Simulation summary

SCAN gives Pb$_{2}$LaTaO$_{6}$ (space group #12) (remark: doubtful: it includes the strain energy of another functional's geometry) a formation energy from the elements of -2.53 eV per atom. HSE06 hybrid DFT gives AgAlSiTe2Se2 (space group C2) (C2 order with 33% unlike pairs) a formation energy from the elements of -0.46 eV per atom.